Computed values

We ran PET-MAD-S 1.6 (machine-learned potential) on ordered Ga0.75Al0.25N (space group Cm, No. 8) (Cm-type order, 42% pairs of dissimilar atoms) and found that its relative energy vs. the Cm ordering with 33% heteroatomic pairs is -1.128 meV atom⁻¹.